hydroxylated tetragonal SrTiO3(001) surface with SrO termination in reconstructed form, carrying OH that bridge two Sr and lattice OH, after 3.3 HF per nm² have adsorbed, 1.21 nm^2 surface supercell | HSE06//r2SCAN+rVV10 | E_vac(modified) − E_vac(unmodified), each relative to the potential deep in the slab: 0.60 eV
restructured amorphous SiO2 surface bearing free OH groups following uptake of 1.4 HCl per nm², 1.45 nm^2 surface supercell | RPBE//r2SCAN+rVV10 (remark: a rebuilt layer, which a real surface needn't reach; one patch of a glass that a learned potential made) | E_vac(modified) − E_vac(unmodified), each relative to the potential deep in the slab: -0.03 eV
initially bare rutile SnO2(110), after replacing 7.0 O per nm² by S, 1.29 nm^2 surface supercell | HSE06//r2SCAN+rVV10 (remark: sensitive to the slab's thickness) | E_vac(modified) − E_vac(unmodified), each relative to the potential deep in the slab: -0.61 eV
initially bare amorphous Al2O3, after replacing 2.7 O per nm² by S, 1.11 nm² cell | RPBE//r2SCAN+rVV10 (remark: a rebuilt layer, which a real surface needn't reach; one patch of a glass that a learned potential made) | E_vac(modified) − E_vac(unmodified), each relative to the potential deep in the slab: 0.57 eV